DFT results

Within LDA, BSi2Bi [I-42d] (remark: doubtful: it includes the strain energy of another functional's geometry) is found to have a heat of formation of 0.28 eV atom⁻¹.

Rb₂TiF₆ (rubidium titanium fluoride) [Fm3̄m, cubic] was studied in HSE06, where its heat of formation equals -3.40 eV atom⁻¹.

Within PET-OMAD-S (machine-learned potential), GaAl2N3 [C222] is found to have a heat of formation of -1.19 eV atom⁻¹.

FeCo intermetallic [Amm2, orthorhombic] was studied in OFR2 (remark: doubtful: it includes the strain energy of another functional's geometry), where its heat of formation equals 0.20 eV atom⁻¹.

Within LDA, BaAg₂GaSn intermetallic [Imm2, orthorhombic] (remark: doubtful: it includes the strain energy of another functional's geometry) is found to have a heat of formation of -0.35 eV atom⁻¹.

Zr₆ZnAg intermetallic [Pm3̄, cubic] was studied in HSE06, where its heat of formation equals -0.03 eV atom⁻¹.

NaLiTe [P-62m] was studied in N12, where its heat of formation equals -0.82 eV atom⁻¹.

Within r²SCAN+D3(BJ)-ATM, Li₅NaH₄At₂ [C222, orthorhombic] is found to have a heat of formation of -0.68 eV atom⁻¹.